{"formula": "AgTi2", "sg": "I4/mmm, no. 139", "case": "-1.5% uniaxial strain along [001], other dimensions held", "xc": "r2SCAN", "remark": "without LO-TO splitting", "highest-frequency Γ mode without LO–TO splitting [cm^-1]": 303}
{"formula": "ZrAu5P", "sg": "P4/mmm", "xc": "HSE06", "remark": "without LO-TO splitting", "highest-frequency Γ mode without LO–TO splitting [cm^-1]": 184}
{"formula": "HgAg2GeSSe3", "sg": "Cm, no. 8", "case": "+1% biaxial strain in the (001) plane", "xc": "PET-OMAD-S (machine-learned potential)", "remark": "without LO-TO splitting", "highest-frequency Γ mode without LO–TO splitting [cm^-1]": 334}
{"formula": "ZnMg5O6", "sg": "R32, no. 155", "case": "+1% biaxial strain in the (0001) plane", "xc": "PBEsol", "remark": "without LO-TO splitting", "highest-frequency Γ mode without LO–TO splitting [cm^-1]": 542}